Within r²SCAN, an O atom (bonded to 1 In and 2 Ga; 3.89 Å from the defect) at interstitial H (charge -1; as H on metal; nearest metals In at 1.7 Å, Ga at 2.7 Å, In at 2.8 Å, Ga at 2.8 Å and Ga at 3.4 Å) in amorphous In-Ga oxide (In:Ga = 1:1) (remark: not checked against measurements; a learned potential made the glass; usually not the lowest form at this charge; without the cell's charged background, about 0.2 eV higher per unit of positive charge; with the core hole its sign may differ) is found to have an O 1s binding energy shift in the initial-state approximation, relative to the O mean in the pristine film of 0.56 eV and an initial-state contribution to the O 1s binding energy shift, referenced to the same atom with no defect present of 0.12 eV. An O atom (bonded to 3 In; 3.57 Å from the defect) at an O vacancy holding one H (charge -1; as H on metal; the missing O was bonded to 2 In and 2 Zn; nearest metals In at 1.6 Å, In at 2.0 Å, Zn at 2.1 Å, Zn at 3.2 Å and Zn at 3.5 Å) in In-Ga-Zn oxide (amorphous, 5:1:3 metal atomic ratio) was studied in r²SCAN (remark: not checked against measurements; a learned potential made the glass; metals trap two of the electrons, and in HSE06 such forms are almost never as stable as charge +1; without the cell's charged background, about 0.2 eV higher per unit of positive charge; with the core hole its sign may differ), where its O 1s binding energy shift in the initial-state approximation, relative to the O mean in the pristine film equals -0.76 eV and its initial-state contribution to the O 1s binding energy shift, referenced to the same atom with no defect present equals -0.23 eV. Within r²SCAN, an O atom (bonded to 1 In and 2 Ga; 2.90 Å from the defect) at interstitial H (charge -1; as H on metal; nearest metals Ga at 1.5 Å, Ga at 2.8 Å, Ga at 3.0 Å, Ga at 3.3 Å and In at 3.4 Å) in amorphous ternary oxide containing indium and gallium in a mole ratio of 1 to 2 (remark: not checked against measurements; a learned potential made the glass; usually not the lowest form at this charge; without the cell's charged background, about 0.2 eV higher per unit of positive charge; with the core hole its sign may differ) is found to have an O 1s binding energy shift in the initial-state approximation, relative to the O mean in the pristine film of -0.24 eV and an initial-state contribution to the O 1s binding energy shift, referenced to the same atom with no defect present of -0.20 eV. Within r²SCAN, an O atom (of a hydroxyl; neighbours In at 2.10 Å (which has 5 O), Zn at 2.14 Å (4 O), Zn at 2.23 Å (4 O); H at 0.975 Å; 0.97 Å from the defect) at interstitial H (charge +1; as a hydroxyl; nearest metals Zn at 2.3 Å, Zn at 2.6 Å, In at 2.7 Å, Ga at 2.7 Å and Zn at 2.7 Å) in amorphous InGaZnO4 (cooled at 270 K/ps) (remark: not checked against measurements; a learned potential made the glass; without the cell's charged background, about 0.2 eV higher per unit of positive charge; with the core hole its sign may differ) is found to have an O 1s binding energy shift in the initial-state approximation, relative to the O mean in the pristine film of 0.89 eV and an initial-state contribution to the O 1s binding energy shift, referenced to the same atom with no defect present of 1.04 eV. An O atom (bonded to 2 In and 2 Zn; 3.80 Å from the defect) at interstitial H (charge -1; as H on metal; nearest metals In at 1.8 Å, Zn at 2.4 Å, Zn at 2.5 Å, In at 2.8 Å and Zn at 3.0 Å) in In-Ga-Zn oxide (amorphous, 2:1:3 metal atomic ratio) was studied in r²SCAN (remark: not checked against measurements; a learned potential made the glass; usually not the lowest form at this charge; without the cell's charged background, about 0.2 eV higher per unit of positive charge; with the core hole its sign may differ), where its O 1s binding energy shift in the initial-state approximation, relative to the O mean in the pristine film equals -0.36 eV and its initial-state contribution to the O 1s binding energy shift, referenced to the same atom with no defect present equals -0.06 eV. An O atom (neighbours In at 2.08 Å (which has 5 O), In at 2.12 Å (6 O), In at 2.15 Å (6 O), In at 2.18 Å (6 O)) in In-Ga-Zn oxide (amorphous, 3:2:1 metal atomic ratio) (non-defective cell, melt-quench realization 8) was studied in r²SCAN (remark: not checked against measurements; a learned potential made the glass), where its O 1s binding energy shift in the initial-state approximation, relative to the O mean in the pristine film equals -0.08 eV. Within r²SCAN, an O atom (bonded to 2 In and 1 Ga; 2.73 Å from the defect) at an O vacancy with one H 2.3 Å away (charge -1; as H on metal; the missing O was bonded to 3 In; the metals nearest to the vacant site are In at 1.5 Å, In at 1.9 Å, In at 2.3 Å, In at 3.1 Å and In at 3.5 Å) in In-Ga-Zn oxide (amorphous, 10:1:1 metal atomic ratio) (remark: not checked against measurements; a learned potential made the glass; it may ionize in a larger cell; metals trap two of the electrons, and in HSE06 such forms are almost never as stable as charge +1; without the cell's charged background, about 0.2 eV higher per unit of positive charge; with the core hole its sign may differ) is found to have an O 1s binding energy shift in the initial-state approximation, relative to the O mean in the pristine film of -0.25 eV and an initial-state contribution to the O 1s binding energy shift, referenced to the same atom with no defect present of -0.05 eV. An O atom (bonded to 4 In; 3.93 Å from the defect) at interstitial H (charge +1; as a hydroxyl; nearest metals In at 2.6 Å, In at 2.7 Å, In at 3.1 Å, In at 3.3 Å and In at 3.4 Å) in amorphous In2O3 was studied in r²SCAN (remark: not checked against measurements; a learned potential made the glass; includes a lasting rearrangement of the glass; without the cell's charged background, about 0.2 eV higher per unit of positive charge; with the core hole its sign may differ), where its O 1s binding energy shift in the initial-state approximation, relative to the O mean in the pristine film equals -0.11 eV and its initial-state contribution to the O 1s binding energy shift, referenced to the same atom with no defect present equals -0.09 eV. An O atom (of a hydroxyl; neighbours In at 2.14 Å (which has 6 O), In at 2.16 Å (5 O); H at 0.991 Å; 0.99 Å from the defect) at interstitial H (charge -1; as a hydroxyl; nearest metals Ga at 2.4 Å, In at 2.4 Å, In at 2.5 Å, In at 2.7 Å and In at 3.5 Å) in amorphous ternary oxide containing indium and gallium in a mole ratio of 3 to 1 was studied in r²SCAN (remark: not checked against measurements; a learned potential made the glass; metals trap two of the electrons, and in HSE06 such forms are almost never as stable as charge +1; includes a lasting rearrangement of the glass; without the cell's charged background, about 0.2 eV higher per unit of positive charge; with the core hole its sign may differ), where its O 1s binding energy shift in the initial-state approximation, relative to the O mean in the pristine film equals 0.59 eV and its initial-state contribution to the O 1s binding energy shift, referenced to the same atom with no defect present equals 0.86 eV. Within r²SCAN, an O atom (bonded to 4 Zn; 2.84 Å from the defect) at an O vacancy (charge +2; the missing O was bonded to 1 In and 3 Zn; nearest metals Zn at 2.4 Å, Zn at 2.5 Å, Zn at 2.7 Å, Zn at 3.1 Å and In at 3.1 Å) in amorphous ternary oxide containing indium and zinc in a mole ratio of 1 to 5 (remark: not checked against measurements; a learned potential made the glass; includes a lasting rearrangement of the glass; without the cell's charged background, about 0.2 eV higher per unit of positive charge; with the core hole its sign may differ) is found to have an O 1s binding energy shift in the initial-state approximation, relative to the O mean in the pristine film of 0.32 eV and an initial-state contribution to the O 1s binding energy shift, referenced to the same atom with no defect present of -0.04 eV. Within r²SCAN, an O atom (bonded to 2 In, 1 Ga and 1 Zn; 3.37 Å from the defect) at an O vacancy holding one H (charge -1; as H on metal; the missing O was bonded to 2 Ga and 1 Zn; nearest metals Ga at 1.5 Å, Ga at 1.5 Å, Zn at 2.1 Å, Zn at 3.5 Å and Zn at 3.6 Å) in In-Ga-Zn oxide (amorphous, 1:4:1 metal atomic ratio) (remark: not checked against measurements; a learned potential made the glass; metals trap two of the electrons, and in HSE06 such forms are almost never as stable as charge +1; without the cell's charged background, about 0.2 eV higher per unit of positive charge; with the core hole its sign may differ) is found to have an O 1s binding energy shift in the initial-state approximation, relative to the O mean in the pristine film of -0.53 eV and an initial-state contribution to the O 1s binding energy shift, referenced to the same atom with no defect present of -0.02 eV. An O atom (neighbours Ga at 1.86 Å (which has 4 O), Ga at 1.91 Å (3 O), Zn at 1.99 Å (4 O); 2.02 Å from the defect) at an O vacancy (charge 0; the missing O was bonded to 1 Ga and 3 Zn; nearest metals Ga at 1.4 Å, Zn at 2.0 Å, Zn at 2.4 Å, Zn at 2.5 Å and Ga at 3.4 Å) in amorphous Ga-Zn oxide (Ga:Zn = 1:2) was studied in r²SCAN (remark: not checked against measurements; a learned potential made the glass; includes a lasting rearrangement of the glass; with the core hole its sign may differ), where its O 1s binding energy shift in the initial-state approximation, relative to the O mean in the pristine film equals -0.21 eV and its initial-state contribution to the O 1s binding energy shift, referenced to the same atom with no defect present equals -0.95 eV.